Computed values

[r2SCAN] Al3 Fe4 (space group I4/mmm, no. 139): bulk modulus = 141 GPa
[r2SCAN] In3 Pd1 Sr1 (space group Pnma, no. 62): bulk modulus = 58 GPa
[derived from r2SCAN and from diffusion Monte Carlo on cohesion (with LDA's fixed nodes)] B2 Mg3 O6 (space group Pnnm, no. 58): cohesive energy per volume by diffusion Monte Carlo = 0.644 eV/Å³
[r2SCAN] Cd3 Mg2 S4 Te1 (space group I4̄m2, no. 119): energy of formation = -1.07 eV per atom
[r2SCAN] Ag4 Ge2 Hg1 S7 (space group Cc, no. 9): bulk modulus = 51 GPa
[r2SCAN] Ca1 Ga1 Pt1 (space group Pnma, no. 62), NM calculation: density = 8.52 g/cm³, cohesive energy = 4.52 eV/atom, states at Fermi level = 0.547 per eV per atom
[revTPSS] BaTl3 (space group P63/mmc): density = 9.68 g/cm³, states at Fermi level = 0.56 per eV per atom
[r2SCAN] KAlH4 (space group Pnma), (001) surface: surface energy = 0.15 J/m²
[r2SCAN+rVV10] CuMgInTe3 (space group Cm), (11-2) surface: surface energy = 0.52 J/m²
[r2SCAN+U] F8 Li2 Ni3 (space group P4₃32, no. 212) (remark: the magnetic order is undecided): largest atomic moment = 1.74 μB, magnetisation = 0.48 T, lead of parallel spins over the best other order = 0.0 meV per magnetic atom
[the RPA on formation and cohesion (on r2SCAN's orbitals)] Al2 Ge1 O5 (space group Cmcm, no. 63): cohesive energy by the RPA = 5.61 eV per atom, formation energy by the RPA = -2.79 eV per atom
[r2SCAN+rVV10] Br1 Cu1 P4 S3 (space group P1̄, no. 2): density = 2.87 g/cm³, energy above competing phases = -1 meV/atom, cohesive energy = 3.48 eV/atom
[r2SCAN+rVV10] Pt5 Te4 (space group P2₁/c, no. 14): volume = 21.6 Å³ per atom
[r2SCAN+U] B4 Fe3 La1 O12 (space group R32, no. 155): bulk modulus = 174 GPa
[r2SCAN] Ge1 Pt3 (space group I4/mcm, no. 140), (112) face: work function = 5.09 eV
[DD-RSH-CAM with spin-orbit coupling] In2O(PO4) (space group P-1): calculated band gap = 4.31 eV
[r2SCAN] Co2 I1 Lu2 (space group P6₃/mmc, no. 194): bulk modulus = 61 GPa
[r2SCAN] Al2 C1 O1 (space group R3̄m, no. 166), (011̄2) face: surface energy = 1.63 J/m²
[r2SCAN] BaZrSi3O9 (space group P-6c2): bulk modulus = 109 GPa
[r2SCAN] Fe6GaAl5 (space group Cmmm): volume = 12.8 Å³ per atom
[r2SCAN+DMFT at 600 K with a fixed double counting, paramagnetic] B2 Fe1 Mn2 (space group P4/mbm, no. 127): paramagnet's gap by DMFT = 0.0 eV, largest instantaneous local moment along one axis by DMFT = 2.12 μB, lasting local moment by DMFT = 0.99 μB
[the RPA on formation and cohesion (on r2SCAN's orbitals)] Au1 Be2 Zr2 (space group P4/mbm, no. 127): cohesive energy by the RPA = 4.73 eV per atom
[r2SCAN+rVV10] Pt1 Si1 Sn1 (space group P4/nmm, no. 129): shear modulus = 27 GPa, Young's modulus = 77 GPa
[r2SCAN] Ba1 Cd4 Ge3 (space group P4/mmm, no. 123), (102) face: work function = 3.76 eV